Calculated properties

crystal & space group & method & remark & elastic constant C11 [GPa] & elastic constant C12 [GPa] & elastic constant C13 [GPa] & elastic constant C33 [GPa] & elastic constant C44 [GPa] \\
\hline
Mo3Al5 intermetallic & P4/mmm & DFT-r2SCAN & doubtful: the cell is unstable against strain in DFT & 182.3 & 213.0 & 105.8 & 269.7 & 89.68 \\